DFT results

Crystal & Case & Method & Remark & Result \\
\hline
otherwise clean Si (001)-2×1 surface with −1.5% in-plane lattice strain & reaction SiH2Cl* → SiHCl* + H* (decomposition of an adsorbed fragment; the group's H moves to a surface Si atom that is three or more bonds from its site, and its Si atom bonds to a surface Si atom that is two bonds from its site) at the two atoms of one dimer (Si-SiH2Cl and Si-Cl), cell cross-section 2.29 nm² parallel to the surface & transition-state theory on RPBE//r2SCAN+rVV10 & r2SCAN+rVV10 missed its lab check on barriers; a lower path may exist & log10[k(400 °C)/s⁻¹] -0.1; log10[k(600 °C)/s⁻¹] 2.7; log10[k(800 °C)/s⁻¹] 4.5; log10[k(1000 °C)/s⁻¹] 5.7 \\
α-cristobalite SiO$_{2}$(101) with single silanols (one OH per surface Si) at 4.9 per nm² & reaction O-H* + RuCp2 → O-Ru(C5H5)* + CpH (first ligand exchange), cell cross-section 1.63 nm² parallel to the surface & transition-state theory on ωB97M-V//r2SCAN+rVV10 & r2SCAN+rVV10 missed its lab check on barriers; the products lie above the transition state & log₁₀ of the first-order rate constant for reaction from the adsorbed state, in s⁻¹, at 100 °C -15.1; log₁₀ of the first-order rate constant for reaction from the adsorbed state, in s⁻¹, at 200 °C -9.2; log₁₀ of the first-order rate constant for reaction from the adsorbed state, in s⁻¹, at 300 °C -5.4; log₁₀ of the first-order rate constant for reaction from the adsorbed state, in s⁻¹, at 400 °C -2.8 \\
Si$_{0.5}$Ge$_{0.5}$(100)-(2×1) slab with every dimer atom bonded to a single Cl & etch step (*Ge)GeCl3 + Cl(g) → *Ge• + GeCl4(g) (Cl• breaking the last Ge-Ge back bond; once the site has reacted with 2 Cl2), initial bonded neighbors of one Ge at the site: Cl 2.17 Å, Cl 2.17 Å, Cl 2.18 Å, Ge 2.57 Å, 1.22 nm² slab cell & transition-state theory on r2SCAN+rVV10 & this method missed its lab check on barriers; a lower path may exist; includes the strain of a crowded layer; one random arrangement of the alloy; semilocal DFT tends to lower or remove radicals' barriers & log10 of the first-order rate constant in s⁻¹ for reaction of the adsorbed reactant at 25 °C 5.5; log10 of the first-order rate constant in s⁻¹ for reaction of the adsorbed reactant at 250 °C 8.4; log10 of the first-order rate constant in s⁻¹ for reaction of the adsorbed reactant at 600 °C 9.9 \\
β-Si$_{3}$N$_{4}$(0001) (θ_F = 6.0 nm⁻², θ_NH = 6.0 nm⁻²) & ligand transfer F* + Si(CH3)4 → CH3* + SiF(CH3)3, which hands CH3 to a top Si atom (originally bonded to 3 N and 1 F), simulation cell with a 1.50 nm² cross-section parallel to the surface & transition-state theory on r2SCAN+rVV10 & this method missed its lab check on barriers; a lower path may exist & log10 of the first-order rate constant in s⁻¹ for reaction of the adsorbed reactant at 150 °C -28.4; log10 of the first-order rate constant in s⁻¹ for reaction of the adsorbed reactant at 250 °C -20.6; log10 of the first-order rate constant in s⁻¹ for reaction of the adsorbed reactant at 350 °C -15.3 \\